DFT results

r²SCAN predicts that Te_As in zinc-blende gallium arsenide (F-43m) (charge +1) has an isotropic on-site force constant of Te of 8.6 eV/Å².